HSE06 gives Ta2TiNb3W8Cr2 in Pm (remark: doubtful: it includes the strain energy of another functional's geometry) a ΔE_mix vs. R-3m TaNb2W4Cr and R-3m TaTi2W4Cr of -0.332 meV/atom.